{"formula": "H interstitial adjacent to the In-terminated InAs(001)/HfO₂ interface", "case": "7.1 Å into the InAs from interface 2, the lower cation-terminated (001) face of InAs against HfO2, bonded to 1 As at charge +1, bonded to 1 In at charge -1", "xc": "HISS", "remark": "one site in one model; shallow levels aren't counted; its depth differs with its charge", "defect charge q stable over the whole InAs bandgap [e]": 1}